Compound	System	Functional	Remark	Result
gas-phase reaction Si(NEt2)4 + H2S → Si(NEt2)3(SH) + HNEt2	-	transition-state theory on r2SCAN-D4//PBE0-D3(BJ)	not checked against measurements; the barrier from the reactants' complex may be much higher	log10 of the rate per molecule in s⁻¹ at a co-reactant partial pressure of 100 Pa and 200 °C -18.2; log10 of the rate per molecule in s⁻¹ at a co-reactant partial pressure of 100 Pa and 300 °C -14.8; log10 of the rate per molecule in s⁻¹ at a co-reactant partial pressure of 100 Pa and 400 °C -12.3
the gas-phase reaction Sn(OMe)4 + H2S → Sn(OMe)3(SH) + MeOH	-	transition-state theory on CCSD(T)//PBE0-D3(BJ)	not checked against measurements; the reactants first form a complex; the barrier from the reactants' complex may be much higher	log10 of the rate per molecule in s⁻¹ at a co-reactant partial pressure of 100 Pa and 200 °C 1.4; log10 of the rate per molecule in s⁻¹ at a co-reactant partial pressure of 100 Pa and 300 °C 1.5; log10 of the rate per molecule in s⁻¹ at a co-reactant partial pressure of 100 Pa and 400 °C 1.7
gas-phase reaction PH2(tBu) + NH3 → PH2(NH2) + isobutane	-	transition-state theory on ωB97M-V//PBE0-D3(BJ)	not checked against measurements; the barrier from the reactants' complex may be much higher	log10 of the rate per molecule in s⁻¹ at a co-reactant partial pressure of 100 Pa and 200 °C -29.2; log10 of the rate per molecule in s⁻¹ at a co-reactant partial pressure of 100 Pa and 300 °C -23.7; log10 of the rate per molecule in s⁻¹ at a co-reactant partial pressure of 100 Pa and 400 °C -19.8
gas-phase reaction GaMe2Cl + HF → GaMe2F + HCl	-	transition-state theory on CCSD(T)//PBE0-D3(BJ)	not checked against measurements; the saddle lies below the separated products; the reactants first form a complex; the barrier from the reactants' complex may be much higher	log10 of the rate per molecule in s⁻¹ at a co-reactant partial pressure of 100 Pa and 200 °C 2.4; log10 of the rate per molecule in s⁻¹ at a co-reactant partial pressure of 100 Pa and 300 °C 2.5; log10 of the rate per molecule in s⁻¹ at a co-reactant partial pressure of 100 Pa and 400 °C 2.5
the gas-phase reaction TaF5 + NH3 → TaF4(NH2) + HF	-	transition-state theory on PBE0-D3(BJ)	not checked against measurements; the saddle lies below the separated products; the barrier from the reactants' complex may be much higher	log10 of the rate per molecule in s⁻¹ at a co-reactant partial pressure of 100 Pa and 200 °C -1.8; log10 of the rate per molecule in s⁻¹ at a co-reactant partial pressure of 100 Pa and 300 °C -0.9; log10 of the rate per molecule in s⁻¹ at a co-reactant partial pressure of 100 Pa and 400 °C -0.3
gas-phase reaction SbMe3 + H2O → SbMe2(OH) + CH4	-	transition-state theory on ωB97M-V//PBE0-D3(BJ)	not checked against measurements; the barrier from the reactants' complex may be much higher	log10 of the rate per molecule in s⁻¹ at a co-reactant partial pressure of 100 Pa and 200 °C -16.9; log10 of the rate per molecule in s⁻¹ at a co-reactant partial pressure of 100 Pa and 300 °C -13.4; log10 of the rate per molecule in s⁻¹ at a co-reactant partial pressure of 100 Pa and 400 °C -10.9
gas-phase reaction WF5 + NH3 → WF4(NH2) + HF	-	transition-state theory on r2SCAN-D4//ωB97M-V	not checked against measurements; the reactants first form a complex; the barrier from the reactants' complex may be much higher	log10 of the rate per molecule in s⁻¹ at a co-reactant partial pressure of 100 Pa and 200 °C 3.1; log10 of the rate per molecule in s⁻¹ at a co-reactant partial pressure of 100 Pa and 300 °C 2.9; log10 of the rate per molecule in s⁻¹ at a co-reactant partial pressure of 100 Pa and 400 °C 2.8
gas-phase reaction TaMe5 + HF → TaMe4F + CH4	-	transition-state theory on CCSD(T)//PBE0-D3(BJ)	not checked against measurements; the reactants first form a complex; the barrier from the reactants' complex may be much higher	log10 of the rate per molecule in s⁻¹ at a co-reactant partial pressure of 100 Pa and 200 °C 3.1; log10 of the rate per molecule in s⁻¹ at a co-reactant partial pressure of 100 Pa and 300 °C 3.0; log10 of the rate per molecule in s⁻¹ at a co-reactant partial pressure of 100 Pa and 400 °C 3.0
gas-phase reaction SnMe(NMe2)3 + HF → SnMeF(NMe2)2 + HNMe2	-	transition-state theory on r2SCAN-D4//PBE0-D3(BJ)	not checked against measurements; the reactants first form a complex; the barrier from the reactants' complex may be much higher; at the collision or kT/h limit	log10 of the rate per molecule in s⁻¹ at a co-reactant partial pressure of 100 Pa and 400 °C 6.9
gas-phase reaction SnMe(NMe2)3 + H2O → SnMe(NMe2)2(OH) + HNMe2	-	transition-state theory on PBE0-D3(BJ)	not checked against measurements; the barrier from the reactants' complex may be much higher	log10 of the rate per molecule in s⁻¹ at a co-reactant partial pressure of 100 Pa and 200 °C 2.3; log10 of the rate per molecule in s⁻¹ at a co-reactant partial pressure of 100 Pa and 300 °C 2.3; log10 of the rate per molecule in s⁻¹ at a co-reactant partial pressure of 100 Pa and 400 °C 2.3
the gas-phase reaction SiH2Me2 + NH3 → SiH2Me(NH2) + CH4	-	transition-state theory on PBE0-D3(BJ)	not checked against measurements; the barrier from the reactants' complex may be much higher	log10 of the rate per molecule in s⁻¹ at a co-reactant partial pressure of 100 Pa and 200 °C -18.5; log10 of the rate per molecule in s⁻¹ at a co-reactant partial pressure of 100 Pa and 300 °C -14.7; log10 of the rate per molecule in s⁻¹ at a co-reactant partial pressure of 100 Pa and 400 °C -12.1
the gas-phase reaction RuCpEt(CO)2 + H2 → RuCpH(CO)2 + C2H6	-	transition-state theory on CCSD(T)//PBE0-D3(BJ)	not checked against measurements; oxidative addition wasn't searched	log10 of the rate per molecule in s⁻¹ at a co-reactant partial pressure of 100 Pa and 200 °C -18.7; log10 of the rate per molecule in s⁻¹ at a co-reactant partial pressure of 100 Pa and 300 °C -14.7; log10 of the rate per molecule in s⁻¹ at a co-reactant partial pressure of 100 Pa and 400 °C -11.9
the gas-phase reaction Mo(EtCp)2H2 + H2 → Mo(EtCp)H3 + EtCpH	-	transition-state theory on CCSD(T)//PBE0-D3(BJ)	not checked against measurements; the saddle lies below the separated products; a ground state's spin is unsure; the products need a change of spin; oxidative addition wasn't searched	log10 of the rate per molecule in s⁻¹ at a co-reactant partial pressure of 100 Pa and 200 °C -28.2; log10 of the rate per molecule in s⁻¹ at a co-reactant partial pressure of 100 Pa and 300 °C -22.5; log10 of the rate per molecule in s⁻¹ at a co-reactant partial pressure of 100 Pa and 400 °C -18.6
gas-phase reaction HfEt4 + H2O → HfEt3(OH) + C2H6	-	transition-state theory on r2SCAN-D4//PBE0-D3(BJ)	not checked against measurements; the reactants first form a complex; the barrier from the reactants' complex may be much higher	log10 of the rate per molecule in s⁻¹ at a co-reactant partial pressure of 100 Pa and 200 °C 4.0; log10 of the rate per molecule in s⁻¹ at a co-reactant partial pressure of 100 Pa and 300 °C 3.6; log10 of the rate per molecule in s⁻¹ at a co-reactant partial pressure of 100 Pa and 400 °C 3.4
gas-phase reaction SiMe3(OMe) + NH3 → SiMe2(NH2)(OMe) + CH4	-	transition-state theory on r2SCAN-D4//PBE0-D3(BJ)	not checked against measurements; the barrier from the reactants' complex may be much higher	log10 of the rate per molecule in s⁻¹ at a co-reactant partial pressure of 100 Pa and 200 °C -18.5; log10 of the rate per molecule in s⁻¹ at a co-reactant partial pressure of 100 Pa and 300 °C -14.9; log10 of the rate per molecule in s⁻¹ at a co-reactant partial pressure of 100 Pa and 400 °C -12.4
gas-phase reaction InMe2Cl + NH3 → InMeCl(NH2) + CH4	-	transition-state theory on CCSD(T)//PBE0-D3(BJ)	not checked against measurements; the barrier from the reactants' complex may be much higher	log10 of the rate per molecule in s⁻¹ at a co-reactant partial pressure of 100 Pa and 200 °C -7.4; log10 of the rate per molecule in s⁻¹ at a co-reactant partial pressure of 100 Pa and 300 °C -5.6; log10 of the rate per molecule in s⁻¹ at a co-reactant partial pressure of 100 Pa and 400 °C -4.3
gas-phase reaction RuCl3 + H2 → RuHCl2 + HCl	-	transition-state theory on ωB97M(2)//PBE0-D3(BJ)	not checked against measurements; oxidative addition wasn't searched	log10 of the rate per molecule in s⁻¹ at a co-reactant partial pressure of 100 Pa and 200 °C -2.4; log10 of the rate per molecule in s⁻¹ at a co-reactant partial pressure of 100 Pa and 300 °C -1.2; log10 of the rate per molecule in s⁻¹ at a co-reactant partial pressure of 100 Pa and 400 °C -0.4
gas-phase reaction Rh(iPr-amd)(CO)2 + H2 → RhH(CO)2 + HiPr-amd	iPr-amd: N,N'-diisopropylacetamidinato	transition-state theory on ωB97M(2)//PBE0-D3(BJ)	not checked against measurements; the saddle lies below the separated products; oxidative addition wasn't searched	log10 of the rate per molecule in s⁻¹ at a co-reactant partial pressure of 100 Pa and 200 °C -6.4; log10 of the rate per molecule in s⁻¹ at a co-reactant partial pressure of 100 Pa and 300 °C -4.6; log10 of the rate per molecule in s⁻¹ at a co-reactant partial pressure of 100 Pa and 400 °C -3.4
gas-phase reaction AlMe2(OiPr) + NH3 → AlMe2(NH2) + iPrOH	-	transition-state theory on PBE0-D3(BJ)	not checked against measurements; the saddle lies below the separated products; the reactants first form a complex; the barrier from the reactants' complex may be much higher	log10 of the rate per molecule in s⁻¹ at a co-reactant partial pressure of 100 Pa and 200 °C 3.3; log10 of the rate per molecule in s⁻¹ at a co-reactant partial pressure of 100 Pa and 300 °C 4.2; log10 of the rate per molecule in s⁻¹ at a co-reactant partial pressure of 100 Pa and 400 °C 4.4
gas-phase reaction GaF3 + H2S → GaF2(SH) + HF	-	transition-state theory on PBE0-D3(BJ)	not checked against measurements; the saddle lies below the separated products; the reactants first form a complex; the barrier from the reactants' complex may be much higher	log10 of the rate per molecule in s⁻¹ at a co-reactant partial pressure of 100 Pa and 300 °C 6.6; log10 of the rate per molecule in s⁻¹ at a co-reactant partial pressure of 100 Pa and 400 °C 6.0
gas-phase reaction Ta(OMe)5 + H2S → Ta(OMe)4(SH) + MeOH	-	transition-state theory on ωB97M(2)//PBE0-D3(BJ)	not checked against measurements; the saddle lies below the separated products; the barrier from the reactants' complex may be much higher	log10 of the rate per molecule in s⁻¹ at a co-reactant partial pressure of 100 Pa and 200 °C 1.0; log10 of the rate per molecule in s⁻¹ at a co-reactant partial pressure of 100 Pa and 300 °C 1.2; log10 of the rate per molecule in s⁻¹ at a co-reactant partial pressure of 100 Pa and 400 °C 1.3
gas-phase reaction SiMe3(NEt2) + NH3 → SiMe2(NH2)(NEt2) + CH4	-	transition-state theory on r2SCAN-D4//PBE0-D3(BJ)	not checked against measurements; the barrier from the reactants' complex may be much higher	log10 of the rate per molecule in s⁻¹ at a co-reactant partial pressure of 100 Pa and 200 °C -20.9; log10 of the rate per molecule in s⁻¹ at a co-reactant partial pressure of 100 Pa and 300 °C -16.9; log10 of the rate per molecule in s⁻¹ at a co-reactant partial pressure of 100 Pa and 400 °C -14.1
gas-phase reaction W(NtBu)2(NMe2)2 + HF → W(NtBu)2F(NMe2) + HNMe2	-	transition-state theory on r2SCAN-D4//PBE0-D3(BJ)	not checked against measurements; the reactants first form a complex; the barrier from the reactants' complex may be much higher	log10 of the rate per molecule in s⁻¹ at a co-reactant partial pressure of 100 Pa and 200 °C 5.6; log10 of the rate per molecule in s⁻¹ at a co-reactant partial pressure of 100 Pa and 300 °C 4.9; log10 of the rate per molecule in s⁻¹ at a co-reactant partial pressure of 100 Pa and 400 °C 4.5
gas-phase reaction TaI5 + H2S → TaI4(SH) + HI	-	transition-state theory on r2SCAN-D4//PBE0-D3(BJ)	not checked against measurements; the barrier from the reactants' complex may be much higher	log10 of the rate per molecule in s⁻¹ at a co-reactant partial pressure of 100 Pa and 200 °C 0.5; log10 of the rate per molecule in s⁻¹ at a co-reactant partial pressure of 100 Pa and 300 °C 0.8; log10 of the rate per molecule in s⁻¹ at a co-reactant partial pressure of 100 Pa and 400 °C 1.0